Computed values

Formula, Space group, System, Method, Remark, Result
monolayer α-In₂Se₃ (tetrahedral side down) atop monolayer α-In₂Se₃ (tetrahedral side up) in the AcBbA BcCaB arrangement, -, "under a vertical pressure of 4 GPa, sites lettered from the bottom, anions in capitals", rev-vdW-DF2, "not checked against measurements; a layer's own planes slip at some shifts, so it may keep its form only by symmetry; sensitive to the choice of valence shells", interlayer gap Δz between the interfacial atomic planes 2.562 Å
a-In–Ga–Zn–O with cation ratio In:Ga:Zn = 1:2:1, -, "Ga atom (bonded to 5 O at 1.87 to 2.17 Å), defect-free, quenched sample 1", LAK on r2SCAN geometries, such values missed their lab check; a learned potential made the glass, nuclear quadrupole coupling constant C_Q of ⁷¹Ga 6.5 MHz
gas-phase reaction SnH3(OMe) → SnH4 + HCHO, -, -, transition-state theory on ωB97M(2)//PBE0-D3(BJ), not checked against measurements, log10 of the high-pressure-limit rate constant in s⁻¹ at 200 °C -13.1; log10 of the high-pressure-limit rate constant in s⁻¹ at 300 °C -8.6; log10 of the high-pressure-limit rate constant in s⁻¹ at 400 °C -5.4
the 180° domain wall on (110) in polar orthorhombic (Pca21) Zr0.75Hf0.25O2, -, "a twin that exchanges a and b, by the operation (b,-a,-c), cations ordered with one Hf in each 12-atom cell", HSE06 on r2SCAN+rVV10 geometries, not checked against measurements, "calculated bandgap energy (of a single domain, on the supercell's k-mesh) 5.60 eV; calculated bandgap energy (with the walls, on the supercell's k-mesh) 5.40 eV; VBM energy measured from the VBM of a single domain 0.06 eV; E_c − E_c(single domain) -0.15 eV"
"slab model of the monoclinic ZrO₂ (1̄11) surface (P21/c, free-standing, 6 cation layers)", -, "bare, doped with 2 Y for Zr and 1 O vacancy per 44 Å² cell, dopants in the middle layers", one-shot HSE06 on r2SCAN+rVV10 orbitals and geometries, not checked against measurements; the k-mesh can miss a band edge, ionization potential (IP) at the face with the higher vacuum level 7.61 eV; ionisation potential referenced to the lower of the two faces' vacuum levels 7.20 eV; electron affinity referenced to the higher of the slab's two vacuum levels 2.90 eV; electron affinity E_ea of the termination with the lower vacuum energy 2.50 eV; calculated bandgap energy (counting any surface states) 4.70 eV
AlMe3 adsorbed on α-quartz SiO2(0001) with 9.7 F per nm², -, "coverage 0.70 per nm², intact", r2SCAN+rVV10, "not checked against measurements; counts from the monomer, though the vapour can be largely dimers; at best metastable, as a reacted form is lower in r2SCAN+rVV10", "energy of adsorption, negative when adsorption is favorable -0.46 eV"
copper, Fm3̄m, "isolated 0.72 nm thick (100) slab, 4 atomic layers, with 7.8 O atoms/nm² adsorbed in an ordered layer on the top face, 300 K, current along [001]", PBEsol on rescaled r2SCAN geometries, not checked against measurements, ballistic-limit G/W (chemical potential shift Δμ = -0.2 eV) 5.61 G₀/nm; ballistic-limit G/W (chemical potential shift Δμ = -0.1 eV) 6.25 G₀/nm; ballistic-limit G/W (chemical potential shift Δμ = +0.1 eV) 7.32 G₀/nm; ballistic-limit G/W (chemical potential shift Δμ = +0.2 eV) 7.77 G₀/nm
intermediate in the aqueous cleavage of the Si-O bond of Si(OH)2F-OH by F⁻, -, "3 further explicit waters, etchant at 1 mol/L, associative path; at this point: adduct", B3LYP-D4/C-PCM, -, length of the Si–O bond to the leaving group 1.685 Å